First-principles data

monoclinic hafnia, copper in an interstitial position complexed with a sulfur-on-oxygen substitution, charge 0, spin 1/2, on the O site with 3 Hf at a mean 2.08 Å, about C1 symmetry, nucleus: Hf with 7 O at 2.08 to 2.28 Å and 1 Cu at 2.65 Å, 2.65 Å from the atom with the most spin by HSE (remark: this charge is never the stable one) -> Voronoi spin population of the atom 0.170 electrons, s-orbital spin population in the atom's PAW sphere 0.002 electrons, atomic p spin population ρp (PAW sphere) 0.005 electrons, d-orbital spin population in the atom's PAW sphere 0.144 electrons
c-silicon, substitutional gallium complexed with substitutional gold, charge +1, spin 1/2, about Cs symmetry, nucleus: Ga with 3 Si at 2.39 to 2.40 Å and 1 Au at 2.64 Å, part of the defect, 4.08 Å from the atom with the most spin by HSE -> Voronoi spin population of the atom 0.012 electrons, s-orbital spin population in the atom's PAW sphere -0.002 electrons, atomic p spin population ρp (PAW sphere) 0.009 electrons, d-orbital spin population in the atom's PAW sphere 0.006 electrons
monoclinic ZrO2 (P21/c), Ga on Zr's site next to Sc on Zr's site, charge -1, spin 1/2, about C1 symmetry, nucleus: Sc with 7 O at 2.06 to 2.29 Å, part of the defect, 2.29 Å from the atom with the most spin by r2SCAN on HSE06 geometries (remark: this charge is never the stable one) -> Voronoi spin population of the atom -0.010 electrons
zinc-blende GaP (F-43m), Sb on Ga's site, charge -1, spin 1/2, about C3v symmetry, nucleus: Ga with 4 P at 2.36 Å, 8.34 Å from the atom with the most spin, mean of 3 alike by r2SCAN on HSE06 geometries -> Voronoi spin population of the atom 0.006 electrons
HZO (Pc), oxygen vacancy complexed with a scandium-on-hafnium substitution, polar orthorhombic phase, Hf and Zr in alternate (001) planes, charge +2, spin 1/2, on the O site with 2 Hf and 1 Zr at a mean 2.11 Å, about C1 symmetry, nucleus: O with 1 Hf at 2.06 Å, 1 Sc at 2.10 Å and 1 Zr at 2.20 Å, 2.72 Å from the atom with the most spin by r2SCAN on HSE06 geometries -> Voronoi spin population of the atom 0.030 electrons
zinc-blende indium(III) phosphide (F-43m), indium on the phosphorus site, charge 0, spin 1, about C3v symmetry, nucleus: P with 4 In at 2.53 to 2.56 Å, 4.34 Å from the atom with the most spin, mean of 3 alike by PBEsol on HSE06 geometries -> Voronoi spin population of the atom 0.031 electrons
4H-silicon carbide, oxygen-on-carbon substitution complexed with a gallium-on-silicon substitution, 4H polytype, charge 0, spin 1/2, on the hexagonal site of Si and the quasi-cubic site of C, about C1 symmetry, nucleus: Si with 4 C at 1.88 to 1.89 Å, 2.9 Å from the atom with the most spin by PBEsol on HSE06 geometries -> Voronoi spin population of the atom 0.027 electrons
zircon-type hafnium orthosilicate, cobalt-on-hafnium substitution, charge -3, spin 1, about C2v symmetry, nucleus: Hf with 8 O at 2.00 to 2.36 Å, 3.4 Å from the atom with the most spin, mean of 2 alike by PBEsol on HSE06 geometries -> Voronoi spin population of the atom -0.017 electrons
monoclinic gallium(III) oxide, titanium-on-gallium substitution, charge 0, spin 1/2, on the Ga site with 6 O at a mean 2.00 Å, about Cs symmetry, nucleus: Ga with 6 O at 1.93 to 2.07 Å, 3.07 Å from the atom with the most spin, mean of 2 alike by HSE -> Voronoi spin population of the atom 0.007 electrons, s-orbital spin population in the atom's PAW sphere 0.006 electrons, atomic p spin population ρp (PAW sphere) 0.001 electrons, d-orbital spin population in the atom's PAW sphere 0.001 electrons
cubic diamond (carbon), substitutional osmium, charge +1, spin 1/2, about D2d symmetry, nucleus: C with 3 C at 1.51 to 1.52 Å and 1 Os at 1.83 Å, 1.83 Å from the atom with the most spin, mean of 4 alike by r2SCAN on HSE06 geometries (remark: another electronic state than HSE06's) -> Voronoi spin population of the atom 0.015 electrons
α-Al2O3 (R-3c), Ca on Al's site next to interstitial Cu, charge -1, spin 1/2, about C3 symmetry, nucleus: O with 3 Al at 1.79 to 1.88 Å and 1 Cu at 2.10 Å, 2.46 Å from the atom with the most spin, mean of 3 alike by r2SCAN on HSE06 geometries (remark: this charge is never the stable one) -> Voronoi spin population of the atom 0.101 electrons
diamond-cubic germanium (Fd-3m), oxygen in an interstitial position complexed with substitutional nitrogen, at the measured lattice, charge 0, spin 1/2, about C1 symmetry, nucleus: Ge with 4 Ge at 2.45 Å, 6.17 Å from the atom with the most spin by r2SCAN on HSE06 geometries -> Voronoi spin population of the atom 0.021 electrons
zinc-blende SiGe, tantalum-on-silicon substitution, an ordered alloy, charge 0, spin 1/2, about D2d symmetry, nucleus: Si with 4 Ge at 2.39 to 2.41 Å, 3.97 Å from the atom with the most spin, mean of 8 alike by DD-PBE0 on HSE06 geometries -> Voronoi spin population of the atom 0.013 electrons
hexagonal La2O3 (P-3m1), Ge on La's site next to interstitial O, charge +2, spin 1/2, about C1 symmetry, nucleus: La with 7 O at 2.31 to 2.72 Å, 3.64 Å from the atom with the most spin by PBEsol on HSE06 geometries -> Voronoi spin population of the atom 0.007 electrons
rutile GeO2 (P42/mnm), Cd on Ge's site, charge -1, spin 1/2, about D2h symmetry, nucleus: Cd with 6 O at 2.07 to 2.11 Å, part of the defect and with the most spin by PBEsol on HSE06 geometries -> Voronoi spin population of the atom 0.176 electrons
zincite (zinc(II) oxide), lithium in an interstitial position complexed with a silver-on-zinc substitution, charge +1, spin 1/2, about Cs symmetry, nucleus: Ag with 4 O at 2.03 to 2.38 Å and 1 Li at 2.60 Å, part of the defect and with the most spin by r2SCAN on HSE06 geometries -> Voronoi spin population of the atom 0.325 electrons